## YGa4AlAs6 [P3m1]
MACE-MPA-0 (machine-learned potential) results
minimum optical phonon frequency ω_min at the Γ point (imaginary modes negative): 18.54 1/cm

## Al2GaP3 [R3]
PBEsol results
minimum optical phonon frequency ω_min at the Γ point (imaginary modes negative): 88.95 1/cm

## NbO4Sc [C2/m], +2.4% biaxial strain in the (001) plane
r²SCAN results
minimum optical phonon frequency ω_min at the Γ point (imaginary modes negative): -58.92 1/cm

## Ga5P4Sb [I-4m2], on the lattice of Ga5As4Sb
GFN1-xTB (tight binding) results
minimum optical phonon frequency ω_min at the Γ point (imaginary modes negative): 43.88 1/cm

## FeSi-type RuSi [P213]
PET-MAD-S 1.6 (machine-learned potential) results
minimum optical phonon frequency ω_min at the Γ point (imaginary modes negative): 135.3 1/cm

## Sr2Ru2NiIrAs4 [C222], -2.4% biaxial strain in the (010) plane
PET-OMat-S (machine-learned potential) results
minimum optical phonon frequency ω_min at the Γ point (imaginary modes negative): 16.72 1/cm

## Co2PbSn3 [Fmm2], at 6 GPa
r²SCAN results
minimum optical phonon frequency ω_min at the Γ point (imaginary modes negative): 99.56 1/cm

## AgBCd2O4 [I-42m], on the lattice of AgZn2BO4
PBEsol results
minimum optical phonon frequency ω_min at the Γ point (imaginary modes negative): -115.3 1/cm

## INaO3 [R3m]
PBEsol results
minimum optical phonon frequency ω_min at the Γ point (imaginary modes negative): 44.19 1/cm
average high-frequency dielectric constant: 3.933
n_avg (long-wavelength limit, mean over directions): 1.983
lab value: INaO3 (orthorhombic, Pnma): refractive index = 1.58 (at 589 nm, least principal value)

## K2O2Pt [Cmc2_1]
PBEsol results
minimum optical phonon frequency ω_min at the Γ point (imaginary modes negative): 14.99 1/cm
average high-frequency dielectric constant: 4.256
n_avg (long-wavelength limit, mean over directions): 2.063

## Al4NSb3 [I-42m], +4.5% uniaxial strain along [110], other dimensions held
r²SCAN results
minimum optical phonon frequency ω_min at the Γ point (imaginary modes negative): 92.75 1/cm

## L12 CoPt3, -1.5% biaxial strain in the (001) plane
r²SCAN results
minimum optical phonon frequency ω_min at the Γ point (imaginary modes negative): 109.9 1/cm